Calculated properties

PET-OMAD-S (machine-learned potential) run on BeZnS2 [Pmc21], (010) surface, 18.8 Å film finished: specific surface energy = 0.57 J/m²
HSE run on monoclinic RhTa (001) surface [No. 10], 11.3 Å film (remark: doubtful: it includes the strain energy of another functional's geometry) finished: specific surface energy = 2.34 J/m²
r²SCAN run on hexagonal AlCuNiZr (112̄0) surface [No. 187], 6.2 Å film finished: specific surface energy = 2.05 J/m²
GGA-PBEsol run on tetragonal ordered Ta₀.₅Nb₀.₅Se₄ (100) surface [No. 89], 5.9 Å film finished: specific surface energy = 0.18 J/m²
r²SCAN run on tetragonal GaSrBa₂ (110) surface [No. 123], 8.7 Å film finished: specific surface energy = 0.41 J/m²
HSE run on SnGeO4 [Pmmm], (100) surface, 7.6 Å film finished: specific surface energy = 1.85 J/m²
r²SCAN run on ScRuIn [P-62m], (10-10) surface, 17.5 Å film finished: specific surface energy = 1.44 J/m²
r²SCAN run on Hf5Ru4In [P4/mmm], (101) surface, 9.4 Å film finished: specific surface energy = 2.48 J/m²
rMS-RPBEl run on tetragonal SnNbHf (100) surface [No. 139], 4.0 Å film (remark: doubtful: it includes the strain energy of another functional's geometry) finished: specific surface energy = 1.91 J/m²
MACE-MPA-0 (machine-learned potential) run on tetragonal Al₅Rh₄Ta (110) surface [No. 123], 4.2 Å film finished: specific surface energy = 1.90 J/m²
GGA-PBEsol run on In2AlAs2Sb [Cm], (010) surface, 10.8 Å film finished: specific surface energy = 0.54 J/m²
PET-MAD-S 1.6 (machine-learned potential) run on tetragonal Bi₄SnSc₅ (110) surface [No. 87], 13.2 Å film finished: specific surface energy = 0.80 J/m²
GGA-PBEsol run on tetragonal NiPt₃Fe₂ (101) surface [No. 123], 10.4 Å film finished: specific surface energy = 2.41 J/m²
SevenNet-l3i5 (machine-learned potential) run on tetragonal MgNaSb (101) surface [No. 129], 11.8 Å film finished: specific surface energy = 0.50 J/m²
HISS run on Na3ScF6 [P21/c], (001) surface, 16.2 Å film (remark: doubtful: it includes the strain energy of another functional's geometry) finished: specific surface energy = 0.41 J/m²
r²SCAN run on In2GaAs2Sb [I-4m2], (100) surface, 8.6 Å film finished: specific surface energy = 0.50 J/m²